Simulation summary

Formula & System & Theory & Result \\
\hline
gaseous B(iPr)Cl2⁺ & doublet, cation of: dichloro(isopropyl)borane & ωB97X-D3(BJ) & Hirshfeld atomic charge of B 0.25 e; net charge on the isopropyl ligand from Hirshfeld population analysis 0.51 e; minimum Hirshfeld atomic charge q(Cl) 0.12 e; maximum Hirshfeld partial charge among the Cl atoms 0.13 e; net Hirshfeld spin population at the B site 0.18; Hirshfeld spin population on the isopropyl ligand 0.61 \\
gaseous BF(OH)⁻ & singlet, anion of: fluoro(hydroxo)boron & ωB97X-D3(BJ) & Hirshfeld atomic charge of B -0.45 e; Hirshfeld atomic charge of F -0.28 e; Hirshfeld (stockholder) charge of coordinated OH -0.28 e \\
gaseous BH2(OEt) & name: ethoxyborane & ωB97X-D3(BJ) & Hirshfeld atomic charge of B 0.19 e; partial charge (Hirshfeld) per terminal H on the central B -0.06 e; Hirshfeld charge on the ethoxy ligand -0.06 e \\
gaseous BH2(NH3)⁺ & singlet, cation of: amminedihydridoboron & ωB97X-D3(BJ) & Hirshfeld atomic charge of B 0.37 e; partial charge (Hirshfeld) per terminal H on the central B 0.00 e; stockholder (Hirshfeld) charge on the ammine group 0.64 e \\